DFT results

Formula, System, Functional, Remark, Result
reaction H2* + Cl* → HCl* + H* on Ni-terminated δ-Ni2Si(100) (axes b < a < c) precovered with 5.7 Cl per nm², surface cell area 1.05 nm², r²SCAN+rVV10//rev-vdW-DF2, the same calculation in rev-vdW-DF2 missed its lab check on clean surfaces' barriers; the clean surface's value is doubtful, "change in apparent activation energy relative to the clean surface, both measured from the gas phase 0.24 eV"
H interstitial near the amorphous ZrO2/amorphous Al2O3 interface, "on the a-Al2O3 side, 0.3 Å from interface 2, bonds: 1 O at charge +1, 2 Zr at charge -1, Fermi level at the valence band maximum of a-ZrO2, chemical potential from H2 molecules", HISS, one site in one model; its depth differs with its charge; not checked against measurements, defect formation energy in charge state +1 -3.64 eV